Computed values

TlAuTe3 in C2/c | r²SCAN+rVV10 (remark: another defect is cheaper) | minimum site-exchange energy of two unlike atoms 0.97 eV
SrYNi in Cmcm, (010) surface | RPBE | E_ads(H) from RPBE -0.58 eV | CH3 adsorption energy using the revised PBE functional of Hammer, Hansen and Nørskov 0.48 eV | RPBE adsorption energy of H relative to that of CH3 -1.06 eV
Al2Sc4O in I4/mmm, no. 139 | RPA on RPBE's orbitals, for r²SCAN+rVV10's lowest face | E_surf (RPA) 0.91 J/m²
ZnZrGe2(1 1 2) in P4/nmm, no. 129 | r2SCAN | electron work function 4.4 eV
Ti2Sc2O7 in C2/m, no. 12, V_Sc⁰ | r2SCAN | vacancy-induced Δμ_tot 1 μ_B
β-VTeO4 in P21/c, no. 14 | r²SCANh | calculated energy gap 2.9 eV
Cd3Hg2SeS4 in I-4m2, no. 119 | a search for surface states (r²SCAN) | calculated in-gap extent of unoccupied surface states below the bulk CBM 0.00 eV | calculated in-gap extent of occupied surface states above the bulk VBM 0.00 eV | calculated part of the energy gap Eg taken up by surface states 0.00 eV
CdMg3O4 in Pmn21, no. 31 | HSE06 | calculated energy gap 3.7 eV
TlO(CH4N2)(CH4PO3N2)(CH5PO3N2)2(OH)2 in P1, no. 1 | r²SCAN+rVV10 | volume per atom 9 Å^3/atom
Mn2VO7P in Cm, no. 8 | r²SCAN+U | maximum local magnetic moment 4.13 μ_B | μ_0M_s 0.88 T | ferromagnetic stabilization energy relative to the lowest competing magnetic order 2 meV per magnetic atom
Ti3NbSn2C2 in P3m1, (10-10) surface | r²SCAN+rVV10 | surface energy γ 1.9 J/m²
Fe31P in Fm-3m, no. 225 | r2SCAN | magnetization M 2.5 μ_B/atom